Calculated properties

Formula, Symmetry, Theory, Remark, Mixing energy relative to W₂Co₃Ni₃ and W₂Co₃Cu₃ in the R32 structure [meV/atom]
W₂Co₃Cu₂Ni, C2, LDA, doubtful: it includes the strain energy of another functional's geometry, -9.070